When thermal ALD of TaSi2 on Si-terminated TaSi2(10-12) from TaI5, then SiH4 (doses: 10 Pa for 2 s then 100 Pa for 10 s, with 5 s purges) is calculated with a mean-field microkinetic model on r²SCAN+rVV10//rev-vdW-DF2 (worse than guessing on published processes) (remark: this model missed its lab check; growth from the precursor alone may be false; saturation is unsure, as dense layers rebuild the surface; etching; that may be false, as this functional puts deposition too far uphill; the amount may depend on the film's assumed reach), the net number of Si atoms deposited per unit area per cycle at 300 °C is -0.58 atoms/nm², the net number of Ta atoms deposited per unit area per cycle at 300 °C is -0.29 atoms/nm², the net number of Si atoms deposited per unit area per cycle at 400 °C is -10 atoms/nm² and the net number of Ta atoms deposited per unit area per cycle at 400 °C is -5.0 atoms/nm².
We ran HSE06 on N occupying the oxygen site in amorphous 4:2:3 In-Ga-Zn oxide (at an O site originally bonded to Ga at 1.89 Å, Ga at 1.92 Å, In at 2.29 Å, In at 2.30 Å) (remark: a learned potential made the glass; not checked against measurements, and a related check on crystals missed; a single hole may be bound too weakly; one site in one model) and found that its transition level ε(0/+) measured down from the CBM is 0.53 eV, its transition level ε(-/0) measured down from the CBM is 0.91 eV, its transition level ε(0/+) measured from the VBM is 1.71 eV and its transition level ε(-/0) measured from the VBM is 1.33 eV.
When Sc incorporated on the In sublattice in bixbyite In2O3 (on the In site with 6 O neighbours at a mean 2.19 Å, net spin 1 μB at charge +1 and 0 μB at charge 0) is calculated with HISS (remark: from an extrapolated curve; such barriers missed their lab check, and real ones can be far lower), the Marcus barrier for conduction-band electron capture by the +1 charge state is 0.54 eV.
We ran r²SCAN+rVV10 on a C atom (in C4F3; bonded to 2 C, and to 3 W of the surface) of reacted hexafluorobutadiene (split into 3 × F (on W) and C4F3 (on W)) on bare W(110) (coverage 0.88 per nm²) (remark: other products may be lower) and found that its length of the shortest carbon–carbon bond is 1.44 angstrom, its C-C bond length (max) is 1.46 angstrom, its min. C-W bond length (to surface) is 2.16 angstrom, its longest C–W bond length to the surface is 2.28 angstrom and its z coordinate relative to the highest non-hydrogen atom of the slab without adsorbate is 1.4 angstrom.
When gaseous Zr(OMe)4(OH2) (name: aquatetramethoxozirconium) is calculated with ωB97M-V//ωB97X-D3(BJ) (remark: not checked against measurements), the VIE is 9.59 eV and the IP_ad is 8.29 eV.
We ran r²SCAN+rVV10 on the reaction Si-O + H2O → Si-OH + H-O of one molecule with one Si-O bond in Zn2SiO4 in non-crystalline form (at one 1.6 Å bond picked for a low transition state, with the attacked Si bonded to 4 O, and the leaving O to 1 Si and 1 Zn at an angle of 109° to the bond, in the product) (remark: a learned potential made the glass; other bonds change too) and found that its net Bader charge of the silicon atom under attack is 3.23 e, its QTAIM charge of the leaving O atom is -1.29 e, its QTAIM charge of the molecule's O atom is -1.46 e and its Bader charge on the transferred H atom is 0.64 e.
When SiF2N(CH3)2* → N(CH3)2* + SiF2* on Co/Si-terminated CoSi(100) is calculated with optB88-vdW//rev-vdW-DF2 (remark: the same calculation in rev-vdW-DF2 missed its lab check), the forward activation barrier from the adsorbed reactant is 0.86 eV.
We ran PBEsol on rescaled r²SCAN geometries on a free-standing 0.65 nm thick (11-20) film of Pd2Si (space group P-62m) (10 atomic layers, unlike faces with the top one Pd-terminated and cut 0.44 Å above the next Pd layer, 300 K, current along [1-100]) (remark: not checked against measurements) and found that its ballistic conductance per unit width is 3.67 G₀/nm, its Sharvin conductance per unit cross section GSh/A is 0.442 ×10¹⁵ S/m², its ballistic conductance per unit area normalised by its bulk value is 1.28 and its electrical conductivity normalized to the bulk value for the same constant relaxation time is 0.832.
When the reaction O-Hf(NEtMe)3* + H2O → O-Hf(NEtMe)2(OH)* + HNEtMe (co-reactant's ligand exchange; following O-H* + Hf(NEtMe)4 → O-Hf(NEtMe)3* + HNEtMe; the grafted Hf is bonded to two O and one OH of the surface) on m-ZrO2(001) surface hydroxylated with 7.5 bridge-bonded OH per nm² (1.07 nm² cell) is calculated with transition-state theory on RPBE//r²SCAN+rVV10 (remark: r2SCAN+rVV10 missed its lab check on barriers; a higher saddle may lie on the way; the barrier may be largely the molecule's release from another site), the log10 of the reaction rate per free site in s⁻¹ from the gas at 1 Torr and 100 °C is -5.5, the log10 of the reaction rate per free site in s⁻¹ from the gas at 1 Torr and 200 °C is -4.0, the log10 of the reaction rate per free site in s⁻¹ from the gas at 1 Torr and 300 °C is -3.0, the log10 of the reaction rate per free site in s⁻¹ from the gas at 1 Torr and 400 °C is -2.3, the log10 of the rate constant in s⁻¹ from the adsorbed state at 100 °C is 3.0 and the log10 of the rate constant in s⁻¹ from the adsorbed state at 200 °C is 5.0.
We ran ωB97M-V//ωB97X-D3(BJ) on the gas-phase electron-impact dissociative ionization SiBr2I2 + e⁻ → Br⁺ + SiBrI2 + 2e⁻ (remark: not checked against measurements) and found that its thermodynamic threshold (T = 0 K) is 15.34 eV.
When Zn on Si's site in beta-Si3N4 (space group P63/m) (charge -2, no free-carrier scattering, 1e20 defects/cm³) is calculated with PBEsol (partly with r²SCAN force constants) + T-matrix and Boltzmann transport (remark: the same calculation in r2SCAN missed its lab check on dopants that give free carriers; the defect's scattering is probably a little low; this method makes the pure crystal's conductivity far too high), the average phonon-defect scattering rate at 2 THz is 2.0 ns⁻¹, the average phonon-defect scattering rate at 3 THz is 33 ns⁻¹, the average phonon-defect scattering rate at 4 THz is 180 ns⁻¹, the average phonon-defect scattering rate at 6 THz is 170 ns⁻¹, the average phonon-defect scattering rate at 8 THz is 170 ns⁻¹ and the average phonon-defect scattering rate at 12 THz is 130 ns⁻¹.
When a pair made of a substitutional Pt atom and a H interstitial in diamond cubic Si (charge 0, spin 1/2, about Cs symmetry) is calculated with HSE06, the total spin-up minus spin-down population of the H atoms is 0.01 electrons, the total spin-up minus spin-down population of the Pt atoms is 0.20 electrons and the total spin-up minus spin-down population of the Si atoms is 0.79 electrons.